Ta$_{4}$MgN$_{3}$ [P-3, trigonal] | r²SCAN with HSE06's edges | n-type Schottky barrier height on GaN(10−10) (r2SCAN with HSE06 band edges): 1.95 eV | p-type Schottky barrier height on GaN(10−10) (r2SCAN with HSE06 band edges): 1.25 eV
Mg$_{2}$Sc$_{6}$N [Fm-3m, cubic] | r²SCAN with HSE06's edges | n-type Schottky barrier height on GaN(10−10) (r2SCAN with HSE06 band edges): 1.27 eV | p-type Schottky barrier height on GaN(10−10) (r2SCAN with HSE06 band edges): 1.93 eV